First-principles data

| compound | symmetry | system | theory | near-Fermi-level density of states (DOS, window half-width ≈ 0.2 eV) [states/eV per atom] |
|---|---|---|---|---|
| Y₆CSe₅ (010) surface | C2/m | film thickness 5.9 Å | r2SCAN+SOC | 0.651 |